DFT results

hexagonal Sc$_3$Pt$_2$Ga$_3$ (P-62m) by LDA (remark: doubtful: it includes the strain energy of another functional's geometry) -> formation energy -0.91 eV per atom
Ti3RePd10Cu2 (Pmmm) by PBEsol -> formation energy -0.31 eV per atom
rhombohedral PbSnPo$_2$ (R-3m) by BEEF-vdW (remark: doubtful: it includes the strain energy of another functional's geometry) -> formation energy -0.21 eV per atom
CsY2Br7 (Cmmm) by HSE06 -> formation energy -2.12 eV per atom
tetragonal FeCo$_8$ (I4/mmm) by optPBE-vdW (remark: doubtful: it includes the strain energy of another functional's geometry) -> formation energy 0.03 eV per atom
Ca2Pd4AgSb3 (P-4m2) by vdW-DF -> formation energy -0.60 eV per atom
orthorhombic IrAgPtNiAl$_4$ (Amm2) by vdW-DF2 (remark: doubtful: it includes the strain energy of another functional's geometry) -> formation energy -0.49 eV per atom
YbCr2Si2 (I4/mmm) by LDA (remark: doubtful: it includes the strain energy of another functional's geometry) -> formation energy -0.33 eV per atom
monoclinic Ag$_2$BiO$_3$ (Pc) by r2SCAN -> formation energy -0.64 eV per atom
SrCaSCl2 (P2/m) by LDA -> formation energy -2.50 eV per atom
tetragonal Co$_8$Li$_3$ZnGe$_4$ (I4/mmm) by HSE06 (remark: doubtful: it includes the strain energy of another functional's geometry) -> formation energy 0.21 eV per atom
Sr4Zn4BiAs3F4 (I4mm) by SevenNet-0 (machine-learned potential) -> formation energy -1.81 eV per atom
tetragonal Pt$_5$PdCu$_4$ (P4/mmm) by r2SCAN -> formation energy -0.13 eV per atom
trigonal Ba$_2$SeH$_2$ (P-3m1) by PET-OMat-S (machine-learned potential) -> formation energy -1.11 eV per atom
trigonal ZrW$_2$Cr$_3$N$_6$ (P312) by PBEsol -> formation energy -0.69 eV per atom
orthorhombic Cr$_2$Se$_2$ClI (Pmm2) by SevenNet-l3i5 (machine-learned potential) (remark: doubtful: it includes the strain energy of another functional's geometry) -> formation energy -0.64 eV per atom
monoclinic MgSnPb$_3$Se$_5$ (Cm) by PBEsol -> formation energy -0.64 eV per atom
Zn2SnO4 (Cmmm) by SevenNet-0 (machine-learned potential) -> formation energy -1.52 eV per atom
WAs2 (C2/m) by r2SCAN -> formation energy -0.07 eV per atom
orthorhombic YScTi$_2$V$_2$Ir$_4$ (C222) by PBEsol (remark: doubtful: it relaxed to a cell whose proportions differ from the given one's by over 8%) -> formation energy -0.60 eV per atom
rhombohedral MgHfAs$_2$ (R3m) by LDA (remark: doubtful: it includes the strain energy of another functional's geometry) -> formation energy -0.73 eV per atom
monoclinic InGa$_2$S$_2$Se (Cm) by PET-OMat-S+D3(BJ) (machine-learned potential) -> formation energy -0.57 eV per atom
orthorhombic Ca$_2$HfZr$_3$Ir$_4$ (C222) by LDA -> formation energy -0.68 eV per atom
cubic BaSrCaRuO$_6$ (F-43m) by HSE06 (remark: not the ground state) -> formation energy -2.12 eV per atom
tetragonal NaAlSe$_2$ (I-42d) by r2SCAN -> formation energy -1.23 eV per atom
Sb4S3Te3 (P2/m) by MACE-MPA-0+D3(BJ) (machine-learned potential) -> formation energy -0.22 eV per atom
cubic ordered CoAl$_{0.75}$Ga$_{1.25}$ (P-43m) by BEEF-vdW -> formation energy -0.18 eV per atom
Au2HgGeS4 (Pmn21) by r2SCAN -> formation energy -0.16 eV per atom
monoclinic ordered NiTe$_{0.5}$Se$_{1.5}$ (C2/m) by r2SCAN+D3(BJ) -> formation energy -0.32 eV per atom
orthorhombic InAl$_3$As$_2$Sb$_2$ (Cmm2) by r2SCAN -> formation energy -0.37 eV per atom
monoclinic Pt$_2$Co$_5$Al$_7$ (P2/m) by LDA (remark: doubtful: it includes the strain energy of another functional's geometry) -> formation energy -0.72 eV per atom
orthorhombic HfSnGe$_2$O$_8$ (Imm2) by PBEsol -> formation energy -2.12 eV per atom